Calculated properties

Formula; Symmetry; Case; Method; Mean transverse strain [%]
wurtzite SiGe; P63mc; +2% uniaxial strain along [1-100]; DFT (PBE); -0.316